amorphous solid Ru30Al45N25, melt-and-quench method | PBEsol (remark: its elements have begun to separate, so it may depend on the cell's size; not fully relaxed; a learned potential made the glass) | shortest d(N–N): 2.59 angstrom | closest N···Ru contact: 1.86 angstrom | closest N···Al contact: 1.79 angstrom | shortest d(Ru–Ru): 2.25 angstrom | closest Ru···Al contact: 2.38 angstrom | shortest d(Al–Al): 2.45 angstrom